| compound | symmetry | system | theory | remark | result |
|---|---|---|---|---|---|
| one V atom on a free-standing pristine NbS2 monolayer with the trigonal prismatic 1H structure | - | - | rev-vdW-DF2 | the same calculation in r2SCAN+rVV10 missed its lab check | binding strength at the deepest site, measured from the isolated atom (positive if bound) 5.92 eV; energy of the transition state for crossing the sheet, with the free atom as zero -3.29 eV; energy relative to bulk V at its deepest site -0.35 eV; relative energy of the pass-through transition state (zero: V atom in its bulk) 2.27 eV |
| gas-phase DEA reaction GeH(OH)2 + e⁻ → Ge(OH)2⁻ + H | - | - | PBE0-D3(BJ)//ωB97X-D3(BJ) | not checked against measurements | thermochemical onset at 0 K 0.96 eV |
| aluminum | Fm-3m, #225 | shear displacement of 1/6[11-2] across the (111) slip plane, twinning slip on the layer neighbouring an intrinsic stacking fault | r2SCAN meta-GGA | - | magnitude of the slip vector 1.631 Å |
| gas-phase dissociative ionization e⁻ + InH(NMe2) → In(NMe2) + H⁺ + 2 e⁻ | - | - | r2SCAN-D4//ωB97X-D3(BJ) | not checked against measurements | thermochemical onset at 0 K 14.79 eV |
| non-polar orthorhombic (Pbcn) HfO2 with Ce on 6.25% of the cation sites, with the dopants filling adjacent cation planes in turn, normal to the polar phase's c axis | - | Hf30Ce2O64 supercell, cell shape and volume relaxed to zero stress | r2SCAN+rVV10 | - | minimum pseudocubic lattice parameter 4.947 Å; intermediate axis length of the pseudocubic unit cell 5.216 Å; longest pseudocubic lattice parameter 5.698 Å |
| a-InGaZnO4 at a low density of 5.24 g/cm³ | - | In atom (bonded to 5 O at 2.04 to 2.34 Å), non-defective cell, melt-quench realization 8 | r2SCAN meta-GGA | such values missed their lab check, which had only other elements; a learned potential made the glass | ¹¹⁵In quadrupolar coupling constant C_Q -324 MHz; asymmetry parameter of the nuclear quadrupole interaction 0.53 |
| dissociation of adsorbed CHNC(CH3)NC into adsorbed CNC(CH3)NC and H on Co(0001) | - | - | r2SCAN+rVV10//rev-vdW-DF2 | not checked against measurements | surface reaction energy ΔE, each adsorbate in its own cell -0.60 eV |
| amorphous Al2O3 with 7.2 OH per nm² | - | reaction C5HF6O2* + H2 → Hhfac + H* at a full inhibitor layer of hexafluoroacetylacetone (enol) (bound by Hhfac + OH* → C5HO2F6* + H2O; 2.7 per nm²), 1.11 nm² cell | HSE06-D3(BJ)//r2SCAN+rVV10 | r2SCAN+rVV10 missed its lab check on layers' densities and losses; one patch of a glass that a learned potential made; the slab has a lower form | E_TS relative to the separated reactants 1.59 eV; largest local barrier along the path, from an on-path minimum 1.43 eV; ΔE_r for forming the adsorbed products from the non-interacting reactants 1.51 eV; overall energy change of reaction from isolated reactants to isolated products 1.80 eV; energy required to desorb the gaseous product 0.29 eV |
| HCHO adsorbed on the (111) facet of NiSi2 with Si as the terminating layer | - | - | detailed balance with unit sticking on rev-vdW-DF2 | this method missed its lab check on binding energies | log10 of the desorption rate constant in s⁻¹ at 200 °C 2.5; log10 of the desorption rate constant in s⁻¹ at 300 °C 5.0; log10 of the desorption rate constant in s⁻¹ at 400 °C 6.7 |
| the reaction C2H4* → 2 CH2* on Cu(111) | - | - | optB88-vdW//rev-vdW-DF2 | the same calculation in rev-vdW-DF2 missed its lab check; the saddle has no imaginary mode on a rigid slab | transition-state energy relative to the adsorbed reactant 1.90 eV; E_TS − E(gas-phase reactant) 1.48 eV |
| rocksalt-TiC(001)/fcc-Cu(111) interface | - | stack order bottom → top, 3:5 coincidence-lattice match, strained by at most 1.3%, twist angle 14° between consecutive crystals' close-packed rows | r2SCAN meta-GGA | this method missed its lab check; an idealized interface | Cu-on-TiC work of adhesion 1.99 J/m² |
| HgBr2(cr) | - | molecular crystal, space group Cmc21, 2 formula units per primitive cell | rev-vdW-DF2 | this method missed its lab check on differences between like compounds; melting and decomposition are ignored; this functional's sublimation energies depend on the pseudopotentials | log10(p_vap/Pa) at 25 °C -1.0; log10(p_vap/Pa) at 75 °C 1.0; log10(p_vap/Pa) at 125 °C 2.4; log10(p_vap/Pa) at 175 °C 3.6; temperature at which the vapour pressure of the solid reaches 1 Torr 386 K |
| amorphous SiO2 with 4.1 OH per nm² | - | reaction C6H4N3* + H2O → benzotriazole + OH* at a full inhibitor layer of benzotriazole (bound by benzotriazole + OH* → C6H4N3* + H2O; 2.1 per nm²), 1.45 nm² cell, gas at 10 Pa | transition-state theory on HSE06-D3(BJ)//r2SCAN+rVV10 | r2SCAN+rVV10 missed its lab check on layers' densities and losses; a higher saddle may lie on the way; one patch of a glass that a learned potential made; the slab has a lower form | base-10 logarithm of the per-site net rate in s⁻¹ at 150 °C, assuming no competing reactions -0.1; base-10 logarithm of the per-site net rate in s⁻¹ at 250 °C, assuming no competing reactions 0.0; base-10 logarithm of the per-site net rate in s⁻¹ at 350 °C, assuming no competing reactions 0.1; base-10 logarithm of the per-site net rate in s⁻¹ at 450 °C, assuming no competing reactions 0.2 |
| intralayer W interstitial in freestanding monolayer 2H-WSe2 under 2% biaxial tensile strain | - | - | HSE06 hybrid DFT | the same atoms are lower as another defect; a charge is only barely stable; such values missed their lab check | charge-state transition level (0/-) referenced to the VBM 1.72 eV; charge-state transition level (0/-) under the CBM 0.07 eV; (0/-1) charge transition level relative to the vacuum level -3.84 eV |
| amorphous HfO2 surface with 6.7 F atoms per nm² | - | inhibitor layer of (dimethylamino)trimethylsilane (bound by SiMe3(NMe2) + F* → C2H6N* + SiC3H9F), 1.19 nm² supercell, coverage of 0.8 molecules/nm² | r2SCAN+rVV10 | one patch of a glass that a learned potential made; the slab has a lower form; this layer may not form | mean d(N-Hf) of the bonds to the surface 2.32 Å; mean net Bader charge of the largest adsorbed fragment per molecule -0.61 e; μ_cell(inhibited) − μ_cell(uninhibited), positive for the positive end outward 0.29 e Å |
| the gas-phase ion-pair formation e⁻ + InF → In⁺ + F⁻ + e⁻ | - | - | PBE0-D3(BJ)//ωB97X-D3(BJ) | not checked against measurements | thermochemical onset at 0 K 7.82 eV |
| β-phase Si3N4(0001) covered by 6.0 OH and 6.0 NH per nm² | - | reaction O-H* + MoO2Br2 → O-MoO2Br* + HBr, surface cell area 1.50 nm² | ωB97M-V//r2SCAN+rVV10 with a CCSD(T) cluster correction | r2SCAN+rVV10 missed its lab check on barriers; the slab has a lower form | E_TS relative to the separated reactants 0.20 eV |
| the product complex of the gas-phase reaction NH3 + Si(OH)3(Si(OH)3) → SiH(OH)3 + Si(OH)3(NH2) | - | singlet; second reactant: a molecular model of an oxygen vacancy, which is an Si-Si bond; surface modeled: silica | ωB97X-D3(BJ) | - | S − S(separated reactants) at 298 K and 1 bar -152.8 J/(mol K); total Hirshfeld charge of the reactant 1 fragment -0.10 e |
| gas-phase dissociation AlMe2(NCO)⁺ → AlMe(NCO) + CH3⁺ | - | - | ωB97M-V//ωB97X-D3(BJ) | not checked against measurements | energy of dissociation at 0 K 3.96 eV |
| InP | F-43m | in tension along [110], other stresses relaxed | RPBE | - | tensile Cauchy stress σ at a strain of 30% 9.76 GPa |
| N dangling bond with three Ga back bonds close to the interface of SiO2 on (1-100) GaN | - | 0.8 Å into the GaN from interface 1, total charge 0, reaction: N• + H2 → N-H + H | r2SCAN meta-GGA | one path at one site in one model; the products have a lower arrangement; only H's modes are counted; not checked against measurements | vibrational zero-point term in the forward activation barrier for ¹H -0.073 eV; zero-point energy of the transition state minus that of the reactant state, with deuterium -0.052 eV; ZPE correction to the reverse activation energy (H) -0.075 eV; ZPE(transition state) − ZPE(final state) for deuterium -0.053 eV; zero-point energy correction to the reaction energy, with hydrogen 0.002 eV; ZPE correction to the reaction energy (D) 0.002 eV |
| molybdenum disilicide | I4/mmm, #139 | substitutional H (H_Mo) in the off-centre configuration | r2SCAN meta-GGA | - | relaxation volume in a 225-site supercell 0.0 Å3; separation between the defect atom and its nearest Si neighbour 1.54 Å; displacement of the H defect atom from its site center 1.25 Å; net atomic charge of the H defect atom from Bader analysis -0.68 e |
| NbB2 | P6/mmm | Co migration by the vacancy mechanism, on Nb's site, paired with a vacancy of Nb | HSE06 on r2SCAN geometries | not checked against measurements; an upper bound; a lower path may be missing; a hybrid on so coarse a k-mesh is unreliable in a metal; activation energies built on it missed their lab check | E_m in the (001) plane 4.86 eV |
| free-standing (110) slab of tetragonal (P42/nmc) Hf0.5Zr0.5O2 with 2 cation layers | - | indexed with a = 3.6 Å, b = 3.6 Å, c = 5.2 Å, Hf and Zr on alternating planes, each surface with 2 × (2 F in place of one O) per 26 Å² | PBEsol on r2SCAN+rVV10 geometries | not checked against measurements | E(parent bulk) − E(monoclinic P21/c bulk) 106.6 meV per cation |